First-principles data

Ca2KCsP2 in P4mm
functional: HSE06
strong-absorption onset (α = 10 μm⁻¹): 2.991 eV
optical reflectivity at a wavelength of 589 nm: 18.97 %
refractive index at 589 nm: 2.543
extinction coefficient κ (λ = 589 nm): 0.000
refractive index at 193 nm: 1.033
extinction coefficient κ (λ = 193 nm): 1.405

HfV2WO10 in P4
functional: PBEsol
strong-absorption onset (α = 10 μm⁻¹): 3.077 eV
refractive index at 589 nm: 2.613
extinction coefficient κ (λ = 589 nm): 0.161
refractive index at 193 nm: 1.619